First-principles data

V3RuRh4 (No. 38), neutral Ru vacancy, 32-atom cell | HSE06 | density of states within about 0.4 eV of the Fermi level 0.528 states/eV per atom | spin polarisation near the Fermi level 16.67 % | net spin moment of the cell 15.41 μB | largest spin moment on one atom 1.922 μB
Mg3Ni2Ga (No. 227), neutral Mg antisite on the Ni site, 24-atom cell | LDA | density of states within about 0.4 eV of the Fermi level 0.413 states/eV per atom
Mg2HfTiP2N2 (No. 2) | PBEsol | density of states within about 0.4 eV of the Fermi level 0.129 states/eV per atom | energy of mixing from Mg2HfTiN4 and Mg2HfTiP4 in the P-1 structure 415.5 meV/atom
BaPdN (No. 131), substitutional C on the N site, 1 in 8 | r2SCAN | density of states within about 0.4 eV of the Fermi level 0.407 states/eV per atom
6R-TaS2 (R3m) | LDA (remark: doubtful: a reported test of magnetic order or of stability may not show what is said of it) | density of states within about 0.4 eV of the Fermi level 0.525 states/eV per atom
HfFePd6 (No. 194), substitutional Au on the Pd site (site 2 of 2), 1 in 24 | MS-B86bl | density of states within about 0.4 eV of the Fermi level 0.525 states/eV per atom | spin polarisation near the Fermi level -24.51 % | net spin moment of the cell 16.83 μB | largest spin moment on one atom 3.539 μB
Sc2IrAl (Fm-3m), Hf substituting for Sc, 1 in 16 | GAM | density of states within about 0.4 eV of the Fermi level 0.500 states/eV per atom
CaPtSb (Pnma) | PBEsol | density of states within about 0.4 eV of the Fermi level 0.394 states/eV per atom
NbCo4Cu (No. 216) | r2SCAN+rVV10 | density of states within about 0.4 eV of the Fermi level 0.966 states/eV per atom | spin polarisation near the Fermi level -48.66 % | largest spin moment on one atom 1.662 μB
Ca4IrRh2PtSi4 (No. 6) | LDA | density of states within about 0.4 eV of the Fermi level 0.518 states/eV per atom
Si7C (No. 8), substitutional P on the C site (site 2 of 2), 1 in 4 | MS-B86bl | density of states within about 0.4 eV of the Fermi level 0.097 states/eV per atom
ScCuGa (No. 62) | LAK | density of states within about 0.4 eV of the Fermi level 0.471 states/eV per atom
Ag2TeSe4 (Pbam), Sb substituting for Se (2-fold site), 1 in 16 | PBEsol | density of states within about 0.4 eV of the Fermi level 0.409 states/eV per atom
CdSnTe2 (No. 123) | HSE06 | density of states within about 0.4 eV of the Fermi level 0.177 states/eV per atom
HfTiAsP (No. 187) | PBEsol | density of states within about 0.4 eV of the Fermi level 0.327 states/eV per atom
ThSi2-type YSi2 (No. 141) | HISS | density of states within about 0.4 eV of the Fermi level 0.314 states/eV per atom
TaIr2Cu (No. 123) | HSE06 | density of states within about 0.4 eV of the Fermi level 0.158 states/eV per atom
Pt2Al3 (No. 164), substitutional In on the Pt site, 3.57% In | r2SCAN+SOC | density of states within about 0.4 eV of the Fermi level 0.158 states/eV per atom
HfCoIn5 (No. 123), substitutional Cd on the In site (12-fold site), 1 in 20 | rMS-RPBEl | density of states within about 0.4 eV of the Fermi level 0.448 states/eV per atom
FeRh4AuGa2 (No. 123) | HSE12s (remark: doubtful: it relaxed to a cell whose proportions differ from the given one's by over 8%) | density of states within about 0.4 eV of the Fermi level 0.272 states/eV per atom | spin polarisation near the Fermi level -34.53 % | largest spin moment on one atom 3.847 μB
Ni6AgS8 (No. 148), substitutional Br on the S site (next to 1 Ag and 3 Ni), 1 in 16 | r2SCAN | density of states within about 0.4 eV of the Fermi level 0.550 states/eV per atom
Ni2AgSn4 (C2/m) | PBEsol | density of states within about 0.4 eV of the Fermi level 0.381 states/eV per atom
MgIn12Sn3 (No. 123), neutral In vacancy (site 1 of 5), 32-atom cell | r2SCAN+rVV10 | density of states within about 0.4 eV of the Fermi level 0.427 states/eV per atom
HfTi2Ni2Si3 (No. 6), neutral Hf antisite on the Ni site (3-fold site), 32-atom cell | HSE06 | density of states within about 0.4 eV of the Fermi level 0.491 states/eV per atom
HfTi4C5 (C2/m), neutral Ti vacancy (site 2 of 2), 30-atom cell | r2SCAN+SOC | density of states within about 0.4 eV of the Fermi level 0.259 states/eV per atom
Fe3Ge (No. 221), substitutional Mo on the Ge site, 1 in 8 | r2SCAN+rVV10 (remark: doubtful) | density of states within about 0.4 eV of the Fermi level 0.585 states/eV per atom | spin polarisation near the Fermi level -14.47 % | largest spin moment on one atom 2.708 μB
MgNi3 (No. 115), neutral Ni vacancy (16-fold site), 24-atom cell | MS-B86bl | density of states within about 0.4 eV of the Fermi level 0.986 states/eV per atom
TaIrSi (No. 62), neutral Ir antisite on the Si site, 24-atom cell | HSE06 | density of states within about 0.4 eV of the Fermi level 0.255 states/eV per atom
Ta13W3 (Amm2), neutral H interstitial, 32-atom cell | HSE06 | density of states within about 0.4 eV of the Fermi level 0.871 states/eV per atom
Pd8Cu3 (No. 12) | OFR2 | density of states within about 0.4 eV of the Fermi level 1.256 states/eV per atom
B2 VRu (Pm-3m) | LDA | density of states within about 0.4 eV of the Fermi level 1.569 states/eV per atom
Hf2PSe (R3m), As substituting for P, 25% As | HSE12 | density of states within about 0.4 eV of the Fermi level 0.454 states/eV per atom